{"formula": "HfY4N5", "sg": "I4/m", "xc": "PBEsol", "formation energy per atom [eV atom⁻¹]": -1.9}
{"formula": "HgTm", "sg": "Pm-3m", "xc": "r2SCAN", "formation energy per atom [eV atom⁻¹]": -0.5}
{"formula": "Cu2GeS3", "sg": "Fdd2", "xc": "AM05", "remark": "doubtful: it includes the strain energy of another functional's geometry", "formation energy per atom [eV atom⁻¹]": -0.3, "lab value": "Cu2GeS3 (Cc): formation enthalpy = -226 kJ/mol (298 K, EMF)"}
{"formula": "Nb2TaSi2", "sg": "P4/mbm", "xc": "PBEsol", "formation energy per atom [eV atom⁻¹]": -0.7}
{"formula": "Sn2Pb3S3Se2", "sg": "I4mm", "xc": "r²SCAN+rVV10", "formation energy per atom [eV atom⁻¹]": -0.6}
{"formula": "PtFeTi2Sb2", "sg": "I-42d", "xc": "r2SCAN", "formation energy per atom [eV atom⁻¹]": -0.7}
{"formula": "Hf3TiN", "sg": "Amm2", "xc": "optB86b-vdW", "remark": "doubtful: it includes the strain energy of another functional's geometry", "formation energy per atom [eV atom⁻¹]": -0.8}
{"formula": "AlAg2", "sg": "C2/c", "xc": "PET-OMAD-S (machine-learned potential)", "formation energy per atom [eV atom⁻¹]": -0.1}
{"formula": "HgCdMg3SeTe4", "sg": "P1", "xc": "PET-OMat-S+D3(BJ) (machine-learned potential)", "formation energy per atom [eV atom⁻¹]": -0.6}
{"formula": "MoSeTe", "sg": "Imm2", "xc": "rVV10", "formation energy per atom [eV atom⁻¹]": -0.4}
{"formula": "CaSrBa2", "sg": "F-43m", "xc": "PBEsol", "formation energy per atom [eV atom⁻¹]": 0.0}
{"formula": "PdZrGe", "sg": "Pnma", "xc": "optB88-vdW", "remark": "doubtful: it includes the strain energy of another functional's geometry", "formation energy per atom [eV atom⁻¹]": -0.9}
{"formula": "HfZnN2", "sg": "P3m1", "xc": "MS0", "remark": "doubtful: it includes the strain energy of another functional's geometry", "formation energy per atom [eV atom⁻¹]": -1.0}
{"formula": "Ru5CoTiTa", "sg": "Pm", "xc": "SevenNet-0 (machine-learned potential)", "formation energy per atom [eV atom⁻¹]": -0.2}
{"formula": "SnIrHf", "sg": "F-43m", "xc": "optB88-vdW", "remark": "doubtful: it includes the strain energy of another functional's geometry", "formation energy per atom [eV atom⁻¹]": -0.6}
{"formula": "SrSnSeS", "sg": "Cm", "xc": "RPA@r²SCAN", "formation energy per atom [eV atom⁻¹]": -1.5}